PBE+D3(BJ) gives 4H-SiC (P63mc) (started as P63mc (form 1)) (remark: doubtful: it includes the strain energy of another functional's geometry) an E − E(P3m1) of -0.11 meV per atom.